DFT results

compound  symmetry  method  result
Rb$_{4}$PuO$_{5}$  I4  HSE06 hybrid DFT  calculated bandgap energy 3.07 eV
GdCuAl  P$\bar{6}$2m  r2SCAN meta-GGA  R at λ = 450 nm 52 %; R at λ = 550 nm 54 %; R at λ = 633 nm 56 %; R at λ = 650 nm 55 %